Computed values

With RPBE, we obtain for D022 Al3Hf [#139] (D022 structure) (remark: not checked against measurements) a ballistic conductance per area (across the (001) plane) of 0.461 ×10¹⁵ S/m², a ballistic conductance per area (across the (100) plane) of 0.511 ×10¹⁵ S/m², a ballistic conductance per area (across the (110) plane) of 0.455 ×10¹⁵ S/m², a ballistic conductance per area (across the (101) plane) of 0.505 ×10¹⁵ S/m², a ballistic conductance per area (across the (111) plane) of 0.463 ×10¹⁵ S/m² and a ballistic conductance per area (mean over all planes) of 0.483 ×10¹⁵ S/m².

With rev-vdW-DF2, we obtain for a stepped Mo(321) slab with one Ag-for-Mo substitution in its topmost atomic plane a height of Ag above the clean surface's top atoms of 0.33 Å, a displacement of Ag from the lattice site of 0.35 Å, a distance from Ag to the nearest Mo of 2.81 Å, a Bader charge of Ag of -0.47 e and a largest displacement of a host atom of 0.15 Å.

Calculations on the reaction N-H* + MoOF4 → N-MoOF3* + HF at a full inhibitor layer of acetylacetone (enol) (bound by Hacac + NH2* → C5H7O2* + NH3; 3.4 per nm²) on amorphous Si3N4 with 4.3 NH2 and 4.3 NH per nm² (1.16 nm² cell, gas at 10 Pa) with transition-state theory on HSE06-D3(BJ)//r2SCAN+rVV10 (remark: not checked against measurements; from a constrained structure, not a true saddle; its edge-sharing tetrahedra may be unusually reactive; one patch of a glass that a learned potential made; the slab has a lower form; with estimated vibrations) yield a log10 of the net rate per site in s⁻¹, ignoring competing reactions (250 °C) of -6.2, a log10 of the net rate per site in s⁻¹, ignoring competing reactions (400 °C) of -4.5 and a log10 of the net rate per site in s⁻¹, ignoring competing reactions (550 °C) of -3.4.

Calculations on Chevrel-phase YMo6S8 [R-3] (r2SCAN structure) with HSE06 + Boltzmann transport with a constant mean free path (remark: the same calculation in r2SCAN missed its lab check; so anisotropic that a polycrystal's value can lie far from the mean) yield an ordinary weak-field Hall coefficient at 295 K (negative if electron-like) (field along a) of 12.6 ×10⁻¹⁰ m³/C, an ordinary weak-field Hall coefficient at 295 K (negative if electron-like) (field along c) of 25.6 ×10⁻¹⁰ m³/C and an ordinary weak-field Hall coefficient at 295 K (negative if electron-like) (averaged over directions) of 16.9 ×10⁻¹⁰ m³/C.

With rev-vdW-DF2, we obtain for the bond scission of adsorbed COOH that gives CO* and OH* on the Al-terminated (110) surface of Al3Ta a C-O distance in the transition state (breaking bond) of 1.73 Å, a magnitude of the transition state's imaginary frequency (rigid slab) of 307 cm-1, a net Bader charge on the adsorbate in the transition state of -1.54 e and a zero-point correction to the forward barrier of -0.08 eV.

With ωB97M-V//r2SCAN+rVV10, we obtain for the etch reaction YF3(s) + 3 Hacac(g) → Y(acac)3(g) + 3 HF(g) of YF3 in its bulk form [Pnma] (remark: only r2SCAN+rVV10 has a lab check's verdict) an overall reaction energy per atom removed of 3.19 eV.

Calculations on the gas-phase reaction Nb((CH3)3CN)(N(CH3)2)3 → Nb((CH3)3CN)(N(CH3)2)2 + N(CH3)2 with a collision-limit estimate on ωB97M(2)//PBE0-D3(BJ) with Lindemann falloff (remark: not checked against measurements) yield a log10 of an upper bound on the rate constant in s⁻¹ (300 °C, in 100 Pa of N2) of -12.0.

With r2SCAN+rVV10//rev-vdW-DF2, we obtain for C2H2(ads) → 2 CH(ads) on CoSi2(111) with Si termination (remark: not checked against measurements) a reaction energy (each species adsorbed separately) of 1.72 eV.